Computed values

When the gas-phase dissociative ionization e⁻ + Ti(NMe2)4 → Ti(NMe2)3 + NMe2⁺ + 2 e⁻ is calculated with r2SCAN-D4//ωB97X-D3(BJ) (remark: not checked against measurements; a ground state's spin is unsure; the ion is taken intact, though it has a lower isomer), the thermochemical threshold at 0 K is 11.94 eV. We ran r2SCAN-D4//ωB97X-D3(BJ) on the electron-induced dipolar dissociation of gaseous TiH₃ into H⁻ and rearranged TiH₂⁺ (remark: not checked against measurements) and found that its thermochemical threshold at 0 K is 8.75 eV.